DFT results

| Crystal | Space group | System | Functional | Ionization energy [eV] |
|---|---|---|---|---|
| ordered Ga0.5Al0.5N | P3m1, #156 | (11-20) slab, 9.5 Å film | DFT-LDA | 6.14 |